{"compound": "orthorhombic AlCuAgPt", "space_group": "Pmmm", "system": "under biaxial strain of -1.6% in the (001) plane", "method": "PET-MAD-S 1.6 (machine-learned potential)", "strain energy [meV atom⁻¹]": 5.786, "mean biaxial stress (tension positive) [GPa]": -4.100}
{"compound": "monoclinic Cr₃Mo₂C₂", "space_group": "C2/m", "system": "uniaxial strain ∥ [100]: +2.4%", "method": "r²SCAN", "strain energy [meV atom⁻¹]": 5.266, "uniaxial normal stress (compression negative) [GPa]": 6.999}
{"compound": "C40 CrSi₂", "system": "uniaxial strain ∥ [112̄0]: -1%", "method": "PET-MAD-S 1.6 (machine-learned potential)", "strain energy [meV atom⁻¹]": 1.367, "uniaxial normal stress (compression negative) [GPa]": -3.775}
{"compound": "cubic antiperovskite SnSr₃O", "system": "sheared by +4.5% between the [110] and [001] axes", "method": "WC", "strain energy [meV atom⁻¹]": 6.843, "shear stress [GPa]": 1.844}